Simulation summary

At the PBE level, a 2D sheet of Au$_{2}$Ga$_{2}$S$_{3}$Te shows a workfunction of 5.4 eV.
At the LDA level, MoN$_{2}$V (P$\bar{6}$m2, hexagonal) (-1% biaxial strain parallel to (0001)) shows a density of electronic states g(E) within roughly 0.2 eV on either side of the Fermi level of 0.494 states/eV per atom, a total energy per atom referenced to zero strain of 4.075 meV atom⁻¹ and a mean in-plane stress σ$_{∥}$ (positive = tensile) of -7.559 GPa.